Computed values

hexagonal Zn6AuAg (P-6m2), 197Au Mössbauer spectrum by DFT (r2SCAN) => nuclear quadrupole splitting of Au -0.36 mm/s, V_zz at the Au nucleus -3.36 ×10²¹ V/m², asymmetry parameter η of the Au EFG tensor 0.00
BaSrNiRh (R3m) by r2SCAN+rVV10 => V_zz at the Rh nucleus 0.31 ×10²¹ V/m², asymmetry parameter η of the Rh EFG tensor 0.00
2H-MoS2, defect pair of P incorporated on the S sublattice and H in an interstitial position by hybrid DFT (HSE06) => total magnetic moment in charge state 0 0 μB
1T-HfSe2, Ta incorporated on the Hf sublattice by hybrid DFT (HSE06) => zero-phonon energy for hole capture at a centre of charge 0 0.77 eV, Franck-Condon shift d_FC for capture of a hole by a center of charge 0 0.27 eV, ⟨ħω⟩ (h⁺ capture, initial q = 0) 21 meV, S (Huang–Rhys, lower bound) for h⁺ capture at q = 0 12.9, classical NMP hole-capture barrier (initial charge state 0) 0.23 eV, emission maximum assuming radiative hole capture by a center of charge 0 0.50 eV